Calculated properties

Crystal & Case & Method & Remark & Result \\
\hline
second intermediate in the aqueous cleavage of the Si-C bond of SiF3-CH3 (a cluster model of a low-k organosilicate) by water & 4 further explicit waters, in pure water, associative path; at this point: adduct & B3LYP-D4/C-PCM & - & interatomic distance r(Si-C) for the bond to the departing group 1.864 Å; new-bond length d(Si–O) 1.686 Å; ∠(new bond, bond to LG) 124 deg \\
amorphous indium gallium zinc oxide with an atomic ratio of In:Ga:Zn = 4:2:3 & Ga atom (bonded to 4 O at 1.82 to 1.90 Å), quenched, defect-free, sample ID 6 & r2SCAN with semicore states & such values missed their lab check; a learned potential made the glass; the sign means little, as η is near 1 & nuclear quadrupole coupling constant C_Q of ⁷¹Ga -13.8 MHz \\
TaN–monoclinic HfO$_{2}$–TaN junction with all three layers (001)-oriented & O atom (bonded to 2 Hf at 1.98 to 2.19 Å and 1 Ta at 2.09 Å; 3.0 Å from the defect's centre; 2.0 Å into the monoclinic HfO2(001) from the electrode's outer plane) at O on N's site (in the electrode's outer plane) in a stack & r2SCAN ΔSCF & atoms' shifts narrowly missed their lab check; one small model of the interface; the stack has a lower, rebuilt form & O 1s binding energy shift with respect to the same atom without the defect 0.12 eV \\
reaction Ru(C6H6)(chd)* → Ru(cyclo[CCHCHCHCHCH])(chd)* + H* on Ru(0001) precovered with 7.5 H per nm² & 1.59 nm² cell, chd: 1,3-cyclohexadiene & harmonic transition-state theory on RPBE//rev-vdW-DF2 & may be too fast, as any rise to the separated fragments isn't counted; the reactant is unbound in this method, so this means little & log10(k$_{1}$/s⁻¹), forward step, T = 200 °C 8.3; log10(k$_{1}$/s⁻¹), forward step, T = 300 °C 9.1; log10(k$_{1}$/s⁻¹), forward step, T = 400 °C 9.8 \\
gas-phase electron-impact dissociative ionization Pd(OH) + e⁻ → Pd⁺ + OH + 2e⁻ & - & CCSD(T)//ωB97X-D3(BJ) & not checked against measurements & reaction threshold energy from thermochemistry at 0 K 10.57 eV \\
gaseous HfFCl & name: chlorofluorohafnium & CCSD(T)//ωB97X-D3(BJ) & not checked against measurements; spin-contaminated & ionisation energy (vertical) 8.03 eV; IE_ad 7.65 eV; E(neutral) − E(anion) with both at the neutral equilibrium geometry 1.00 eV; EA_adiab 1.17 eV \\
silicon (Si) & Fe$_{i}$-H$_{i}$ pair, charge +1, spin 1, about Cs symmetry, nucleus: H with 2 Si at 1.64 to 1.72 Å, part of the defect, 3.09 Å from the atom with the most spin & HSE06 & - & isotropic component of the ¹H hyperfine tensor -84.7 MHz; ¹H anisotropic hyperfine constant b (A∥ = a + 2b) 3.07 MHz; spin density integrated over the atom's Voronoi cell -0.085 electrons; local s-channel spin population (PAW-sphere projection) -0.043 electrons \\
SiO$_{2}$ (amorphous, densified) & one H2 molecule, most stable site in a single supercell, center 2.99 Å from the nearest unperturbed host atom, shortest guest–host distance d(H–O) = 2.69 Å, static & r2SCAN+rVV10 & the glass is a bond-switching model & net molecular charge (Bader) 0.00 e; bond length r of the molecule 0.747 Å; largest single-atom displacement of the glass network 0.02 Å; energy cost of deforming the glass 0.00 eV \\
InGaZnO$_{4}$ with an amorphous structure & O atom (bonded to 2 In and 1 Ga at 1.90 to 2.09 Å), quenched, defect-free, sample ID 4 & r2SCAN & such values missed their lab check; a learned potential made the glass & ¹⁷O QCC (C_Q) 3.48 MHz; asymmetry parameter of the nuclear quadrupole interaction 0.16 \\
hydrogen-terminated Si$_{0.5}$Ge$_{0.5}$ (100)-(2×1) with singly capped dimer atoms, modified by adding 0.8 × 10¹⁴ cm⁻² of HF & recoil ejection of SiHF from the surface, single trajectory, recoil energy 7.019 eV, whole SiHF group kicked along the outward surface normal, 2 Si–Si bonds to the surface, group's Si atom 1.47 Å below the topmost atom, 1.22 nm² cell, 0 K & r2SCAN molecular dynamics & - & normal translational energy of SiHF at t = 151.3 fs 0.43 eV \\
gas-phase dissociative ionization e⁻ + Fe(CO)4(SMe2) → Fe(CO)3(SMe2) + CO⁺ + 2 e⁻ & - & ωB97M-V//ωB97X-D3(BJ) & not checked against measurements; the double hybrid and the other functionals disagree; a ground state's spin is unsure & reaction threshold energy from thermochemistry at 0 K 15.33 eV \\
gas-phase reaction MoO2Br2 + SiH(OSiH3)3 → Mo(OSi(OSiH3)3)(OH)Br2 & second reactant: a molecular model of a hydride; surface modeled: silica & transition-state theory with Eckart tunneling on ωB97M-V//ωB97X-D3(BJ) & not checked against measurements; needs a change of spin, so may be far slower & base-10 logarithm of the high-pressure-limit probability of reaction per collision on the singlet potential energy surface at 100 °C -31.9; base-10 logarithm of the high-pressure-limit probability of reaction per collision on the singlet potential energy surface at 200 °C -26.7; base-10 logarithm of the high-pressure-limit probability of reaction per collision on the singlet potential energy surface at 300 °C -23.2; base-10 logarithm of the high-pressure-limit probability of reaction per collision on the singlet potential energy surface at 400 °C -20.7 \\